DFT results

Task: estimate the PBEsol + Landauer transport result for Sn at the (10-11)[1-210] symmetric tilt grain boundary in hcp Ru (substituting for Ru, 7.6 solute atoms per nm²) (remark: the same calculation in r2SCAN missed its lab check on pure metals' clean boundaries; may not be converged).
Answer: solute-induced increase in specific grain boundary resistance 0.975 fΩ m², specific resistance (resistance × area) 1.26 fΩ m², R̄ 67.1 % and Landauer–Büttiker conductance per unit area 0.5328 ×10¹⁵ S/m²